{"compound": "shandite Co3Sn2S2", "system": "spins alternating (0001) planes", "method": "PBE", "density ρ [g/cm³]": 7.200, "nearest-neighbor distance averaged over all atoms [Å]": 2.314, "lab value": "Co3Sn2S2 (rhombohedral, R-3m): density 7.29 g/cm³ (123 K, calculated from X-ray cell)"}
{"compound": "GeTiN2", "space_group": "R-3m", "method": "PBE", "density ρ [g/cm³]": 5.555, "nearest-neighbor distance averaged over all atoms [Å]": 2.175, "a-axis lattice constant [Å]": 3.055, "unit-cell parameter c [Å]": 16.48, "mean Ge-site bond distance (CN = 6) [Å]": 2.375}